Simulation summary

β-Si3N4(0001) with 6.0 NH2 and 6.0 NH per nm², band of the rock of CH3 bonded to N (the 2nd highest in wavenumber of 3 such; 2 modes per cell) at the reacting site after the step N-H* + SiMe2(NMe2)2 → N-SiMe(NMe2)2* + CH4, 1.5 nm² cell
functional: PBEsol
remark: not checked against measurements; the product may have lower forms; rough, from few k-points
infrared intensity per cell, sum of the two in-plane polarizations: 4.6 km/mol

amorphous SiO$_2$ slab bearing 4.1 OH per square nanometer of surface, band of the rock of CH3 bonded to C (mixed with the C-C stretch of CH2 bonded to C and Si; skeletal bend at Si bonded to C and three O; the lower in wavenumber of 2 such; one mode per cell) at the reacting site after the step O-H* + Si(nPr)(OMe)3 → O-Si(nPr)(OMe)2* + MeOH, lateral cell size 1.5 nm²
functional: PBEsol
remark: not checked against measurements; one small patch, and a learned potential made the glass; the product may have lower forms
I$_{IR}$ per cell (E ⊥ surface): 2.3 km/mol

clean Si(001)-(2×1) surface, band of the antisymmetric Ge-H stretch of GeH2 bonded to Ge and Si (one mode per cell) at the reacting site after the step Ge2H6(g) → Ge2H5* + H* (at neighbouring atoms of two dimers in one row (bare Si and bare Si)), lateral cell size 2.4 nm²
functional: PBEsol
remark: not checked against measurements; the product may have lower forms
I$_{IR}$ per cell (E ⊥ surface): 1.0 km/mol